{"formula": "a-InGaZnO (In:Ga:Zn = 4:2:3)", "case": "O atom (bonded to 1 In and 2 Ga; 3.19 Å from the defect) at an O vacancy holding one H (charge -1; as H on metal; the missing O was bonded to 2 In and 1 Zn; nearest metals In at 1.7 Å, In at 2.1 Å, Zn at 2.1 Å, In at 3.4 Å and In at 3.5 Å)", "xc": "LAK on r²SCAN geometries", "remark": "such values missed their lab check; a learned potential made the glass; metals trap two of the electrons, and in HSE06 such forms are almost never as stable as charge +1", "quadrupole coupling C_Q of ¹⁷O [MHz]": 5.17}
{"formula": "amorphous InGaZnO4 (cooled at 3 K/ps)", "case": "O atom (bonded to 1 In, 1 Ga and 2 Zn; 3.90 Å from the defect) at interstitial H (charge -1; as H on metal; nearest metals Zn at 1.8 Å, In at 2.0 Å, In at 2.4 Å, Ga at 2.7 Å and Ga at 2.7 Å)", "xc": "r2SCAN", "remark": "such values missed their lab check; a learned potential made the glass; usually not the lowest form at this charge", "quadrupole coupling C_Q of ¹⁷O [MHz]": 1.83, "field-gradient asymmetry η": 0.66}
{"formula": "indium gallium oxide (amorphous, 2 In per 1 Ga)", "case": "O atom (neighbours Ga at 1.95 Å (which has 5 O), Ga at 2.11 Å (4 O), In at 2.15 Å (5 O), In at 2.22 Å (5 O); 2.49 Å from the defect) at an O vacancy holding two H (charge 0; as two H on metals; the missing O was bonded to 3 In and 1 Ga; nearest metals Ga at 1.9 Å, In at 2.2 Å, In at 2.3 Å, In at 2.5 Å and In at 3.4 Å)", "xc": "LAK on r²SCAN geometries", "remark": "such values missed their lab check; a learned potential made the glass; the sign means little, as η is near 1", "quadrupole coupling C_Q of ¹⁷O [MHz]": -1.58, "field-gradient asymmetry η": 0.83}
{"formula": "a-InGaZnO (In:Ga:Zn = 1:3:2)", "case": "O atom (bonded to 2 In, 1 Ga and 1 Zn; 3.94 Å from the defect) at interstitial H (charge +1; as a hydroxyl; nearest metals Zn at 2.4 Å, In at 2.5 Å, In at 2.8 Å, Ga at 2.9 Å and Zn at 2.9 Å)", "xc": "LAK on r²SCAN geometries", "remark": "such values missed their lab check; a learned potential made the glass", "quadrupole coupling C_Q of ¹⁷O [MHz]": -3.05}
{"formula": "indium gallium oxide (amorphous, 3 In per 1 Ga)", "case": "O atom (bonded to 3 In; 2.71 Å from the defect) at an O vacancy holding two H (charge 0; as two H on metals; the missing O was bonded to 1 In and 2 Ga; nearest metals Ga at 1.9 Å, Ga at 2.0 Å, In at 2.3 Å, In at 3.2 Å and Ga at 3.2 Å)", "xc": "HSE06 on r²SCAN geometries", "remark": "such values missed their lab check; a learned potential made the glass", "quadrupole coupling C_Q of ¹⁷O [MHz]": 6.07}
{"formula": "a-InGaZnO (In:Ga:Zn = 3:1:2)", "case": "O atom (bonded to 1 In and 2 Ga at 1.84 to 2.18 Å), no defects, quench #3", "xc": "r2SCAN", "remark": "such values missed their lab check; a learned potential made the glass", "quadrupole coupling C_Q of ¹⁷O [MHz]": 5.01, "field-gradient asymmetry η": 0.62}
{"formula": "amorphous In-Ga-Zn oxide (In:Ga:Zn = 2:2:1)", "case": "O atom (bonded to 1 In and 2 Ga; 1.77 Å from the defect) at interstitial H (charge -1; as a hydroxyl; nearest metals Ga at 2.3 Å, In at 2.4 Å, In at 2.4 Å, Zn at 2.5 Å and Ga at 2.5 Å)", "xc": "r2SCAN", "remark": "such values missed their lab check; a learned potential made the glass; it may ionize in a larger cell; metals trap two of the electrons, and in HSE06 such forms are almost never as stable as charge +1", "quadrupole coupling C_Q of ¹⁷O [MHz]": 4.96, "field-gradient asymmetry η": 0.54}
{"formula": "indium zinc oxide (amorphous, 1 In per 3 Zn)", "case": "O atom (bonded to 4 Zn; 3.58 Å from the defect) at interstitial H (charge -1; as a hydroxyl; nearest metals Zn at 2.0 Å, Zn at 2.2 Å, Zn at 2.6 Å, In at 2.6 Å and Zn at 2.7 Å)", "xc": "HSE06 on r²SCAN geometries", "remark": "such values missed their lab check; a learned potential made the glass; it may ionize in a larger cell; metals trap two of the electrons, and in HSE06 such forms are almost never as stable as charge +1", "quadrupole coupling C_Q of ¹⁷O [MHz]": -1.22}